Formula & Symmetry & Case & Functional & Remark & Result & lab value \\
\hline
triclinic Al3In3P2Sb3As & P1, triclinic & at the lattice parameters of In3Ga3P2Sb3As & r2SCAN meta-GGA & - & mean nearest-neighbour (NN) spacing 2.540 Å; average distance from the Al site to its 4 nearest neighbors 2.553 Å & - \\
rocksalt RbF & - & under uniaxial strain of +2% in the [110] direction, other dimensions fixed & DFT (PBEsol) & - & lowest optical phonon frequency at Γ (imaginary shown as negative) 132.9 cm⁻¹; average high-frequency dielectric constant 2.124; mean long-wavelength refractive index 1.457 & unstrained RbF (Fm-3m): electronic permittivity 2 (from n squared); unstrained RbF (NaCl type, Fm-3m): refractive index 1.398 (at 589 nm, 291 K) \\
rhombohedral Mn4GeTe5 & R-3m, rhombohedral & - & r2SCAN+rVV10 & not the ground state & DOS near EF (about ±0.2 eV) 0.124 states/eV per atom; spin polarization around the Fermi energy 87.82 %; maximum atom-resolved spin moment 4.710 μ_B & - \\
tetragonal Ir2SrSi2 & I4/mmm, tetragonal & - & DFT (PBEsol) & - & bulk modulus K 127 GPa & - \\
monoclinic Pb3CaGe2O8 & C2, monoclinic & - & PET-OMat-S (machine-learned potential) & - & V/N 16.2 A^3/atom & - \\
Li3CrO3H3 & R3 & - & DFT (PBEsol) & - & hole eff. mass (directional harmonic avg.) 2.958 m_e; arithmetic mean of the Voigt and Reuss shear moduli 25.55 GPa; Hill-averaged Young's modulus 65.37 GPa; elastic tensor component C11 116.9 GPa; elastic tensor component C12 42.77 GPa & - \\
tetragonal In6Co & P4/mmm, tetragonal & -2% uniaxial deformation along [100] & DFT (PBEsol) & - & V/N 22.5 A^3/atom & - \\
tetragonal Hg4CoY5 & P4/mmm, tetragonal & 2 GPa & PET-OMat-S (machine-learned potential) & - & V/N 23.8 A^3/atom & - \\
hexagonal AlPdU & P-62m, hexagonal & - & DFT (PBEsol) & - & formation energy per atom -0.28 eV atom⁻¹ & - \\
hcp Ar & P6_3/mmc, hexagonal & - & r2SCAN+D3(BJ) & - & arithmetic mean of the Voigt and Reuss shear moduli 1.90 GPa; Hill-averaged Young's modulus 4.74 GPa; elastic tensor component C11 5.89 GPa; elastic tensor component C12 2.21 GPa; elastic tensor component C13 1.36 GPa & Ar (solid, Fm-3m): shear modulus 1 GPa (76.8 K, Hill average of single-crystal elastic constants), Young's modulus 2.6 GPa (76.8 K, Hill average of single-crystal elastic constants) \\
hexagonal Bi2Si3O9 & P6_3/m, hexagonal & -1.2% uniaxial deformation along [1-100] & HSE06 hybrid DFT & - & theoretical Eg^dir 5.012 eV & - \\
rhombohedral CoPdSi4 & R-3m, rhombohedral & - & r2SCAN meta-GGA & - & DOS near EF (about ±0.4 eV) 0.213 states/eV per atom & - \\
orthorhombic BiSc2Se & Pmmn, orthorhombic & - & DFT (PBEsol) & without LO-TO splitting & highest Γ-point phonon frequency 243 cm⁻¹ & - \\
monoclinic SnGd4PTe2 & P2/m, monoclinic & - & DFT (PBEsol) & - & V/N 27.6 A^3/atom & - \\
trigonal Pt2SnS2Se4 & P3m1, trigonal & +1.2% uniaxial deformation along [1-100] & r2SCAN+D3(BJ) & - & a 3.730 Å; c 16.45 Å; ρ 7.503 g/cm³; mean nearest-neighbour (NN) spacing 2.526 Å; shortest Sn nearest-neighbour distance 2.589 Å; largest Sn–ligand distance in the first coordination shell 2.687 Å & - \\
monoclinic PtSi2O4 & P2_1/c, monoclinic & -3% uniaxial deformation along [100] & rev-vdW-DF2 & doubtful & hole eff. mass (directional harmonic avg.) 0.983 m_e & - \\
orthorhombic CuSi & Immm, orthorhombic & - & HSE06 hybrid DFT & - & DOS near EF (about ±0.2 eV) 0.197 states/eV per atom; avg. Fermi velocity vF 10.11 10⁵ m/s & - \\
AlAs & Cmcm & - & DFT-LDA & doubtful & formation energy per atom -0.28 eV atom⁻¹ & AlAs (cubic, F-43m): formation enthalpy -116.3 kJ/mol (298 K) \\
monoclinic V6Hf2SiGe3 & C2, monoclinic & - & DFT (PBEsol) & doubtful: two programs disagree under PBEsol & absorption index k at 589 nm 3.378 & - \\
monoclinic Ru5Rh3 & P2/m, monoclinic & - & vdW-DF2 & - & DOS near EF (about ±0.2 eV) 1.030 states/eV per atom & - \\
cubic IrCr2 & Fd-3m, cubic & +0.5% (001) biaxial strain & HSE06 hybrid DFT & - & DOS near EF (about ±0.2 eV) 0.475 states/eV per atom; strain energy 0.938 meV/atom; direction-averaged in-plane stress σip (positive for tension) 2.518 GPa & - \\
cubic AlLiAuSc & F-43m, cubic & - & DFT (PBEsol) & - & elastic tensor component C44 90.44 GPa; Voigt-Reuss-Hill Poisson ratio ν_VRH 0.239; speed of sound (longitudinal, polycrystalline) 5.078 km s⁻¹; transverse elastic wave velocity in the polycrystal 2.972 km s⁻¹; elastic-constant Debye temperature TD 388.3 K & - \\
C13H11Br2N2Sb & Cm & +2% biaxial strain in the (001) plane & r2SCAN meta-GGA & - & largest N–ligand distance in the first coordination shell 1.354 Å; perpendicular strain ε⊥ along the (001) normal -2.132 % & - \\
rhombohedral CrB3 & R-3m, rhombohedral & - & SCAN+rVV10 & - & DOS near EF (about ±0.2 eV) 0.199 states/eV per atom & - \\
hexagonal TiBaSe3 & - & - & optPBE-vdW & doubtful & DOS near EF (about ±0.2 eV) 0.388 states/eV per atom & - \\
tetragonal Ti2GeAs3 & P-4m2, tetragonal & - & PET-MAD-S 1.6 (machine-learned potential) & without LO-TO splitting & highest Γ-point phonon frequency 269 cm⁻¹ & - \\
tetragonal ZnPd3Sc2Si4 & P-4m2, tetragonal & - & vdW-DF3-opt1 & - & formation energy per atom -0.71 eV atom⁻¹ & - \\
Ta6GaAl & P-6m2 & on the lattice of Zr6GaAl & r2SCAN meta-GGA & - & mean nearest-neighbour (NN) spacing 2.950 Å; average distance from the Ta site to its 12 nearest neighbors 3.080 Å & - \\
rhombohedral PdSrH6 & R-3m, rhombohedral & - & HSE06 hybrid DFT & - & ρ 3.999 g/cm³; mean nearest-neighbour (NN) spacing 1.746 Å; a 4.832 Å; c 12.33 Å; average distance from the Pd site to its 6 nearest neighbors 1.613 Å & - \\
BaCoGa6 & P4/mmm & at 5 GPa & r2SCAN meta-GGA & - & a 4.224 Å; c 8.069 Å; ρ 7.090 g/cm³; mean nearest-neighbour (NN) spacing 2.575 Å; shortest Co nearest-neighbour distance 2.463 Å; largest Co–ligand distance in the first coordination shell 2.463 Å & - \\
tetragonal ZnPt3V2 & P4/mmm, tetragonal & - & WC & - & DOS near EF (about ±0.2 eV) 0.610 states/eV per atom & - \\
hexagonal InVTiC & P6_3mc, hexagonal & - & DFT-LDA & - & V/N 13.4 A^3/atom & - \\